Computed values

According to r²SCAN, HfB2 (space group P6/mmm) (AlB2-type, (0001)[1-100] shear, other stress components relaxed) (remark: this method missed its lab check; in r2SCAN an instability sets in before the peak) has an ideal shear strength (first maximum of the true stress) of 44.0 GPa and a theoretical strength as a fraction of the shear modulus (τ_th/μ) of 0.161.